Calculated properties

hydroxylated w-ZnO(0001) with a bridging OH coverage of 5.6 nm⁻², surface Zn atom (bonded to 4 O; 1.2 Å below the adsorbate-free surface's top heavy atom; one of 3 alike) beside the adsorbed product of the step O-H* + InMe2(dmp) → O-InMe(dmp)* + CH4 (dmp = 3-dimethylaminopropyl), surface coverage 0.92 nm⁻² / PBEsol ΔSCF on r2SCAN+rVV10 geometries (remark: its lab check passed, but had no case like this; the slab has an unscreened polarization field; the slab's own field lowers the top's lines by roughly 0.2 eV against the substrate's; the product may have lower forms) / core-level Zn 2p3/2 binding-energy shift (relative to the substrate's own line): 0.50 eV